First-principles data

| crystal | symmetry | method | remark | longitudinal wave speed c<sub>L</sub> in a polycrystal [km/s] | polycrystalline transverse sound velocity [km/s] | Debye temperature (elastic) [K] |
|---|---|---|---|---|---|---|
| BaLaPt4 | F-43m | MACE-MPA-0 (machine-learned potential) | - | 3.421 | 1.606 | 194.6 |
| MgMo<sub>5</sub>Te<sub>8</sub> | #216 | PBEsol | - | 3.931 | 1.427 | 162.8 |
| Zr<sub>2</sub>Co<sub>6</sub>B | #225 | SevenNet-0 (machine-learned potential) | - | 5.134 | 2.027 | 295.7 |
| AuPAs | P213 | PET-OMAD-S (machine-learned potential) | - | 4.211 | 2.018 | 255.5 |
| ReCo2Si | Fm-3m | r2SCAN | doubtful | 5.630 | 2.735 | 398.9 |
| MgRh<sub>2</sub>S<sub>4</sub> | #227 | PET-OMat-S (machine-learned potential) | - | 5.677 | 2.820 | 354.7 |
| Heusler TiCo2Al | Fm-3m | MACE-MPA-0 (machine-learned potential) | - | 7.071 | 3.842 | 551.6 |
| Mn<sub>4</sub>Co<sub>3</sub>Pd | #123 | r2SCAN | - | 6.017 | 3.356 | 480.6 |